Simulation summary

dielectric-dependent PBE0 predicts that amorphous Dy0.6Si0.4O1.7 on SiGe3 (remark: a learned potential made the glass; this method failed its lab check; 4f levels left out) has a calculated insulator gap of 6.920 eV.
dielectric-dependent PBE0 predicts that La0.8Be0.2O1.4 on top of GaN (remark: a learned potential made the glass) has a calculated insulator gap of 5.236 eV.
dielectric-dependent PBE0 predicts that Ta0.8Hf0.2O2.06N0.23 on top of 4H-SiC (remark: a learned potential made the glass) has a calculated insulator gap of 5.062 eV.
dielectric-dependent PBE0 predicts that B2Si2O7 on top of GaN (remark: a learned potential made the glass) has a calculated insulator gap of 10.426 eV.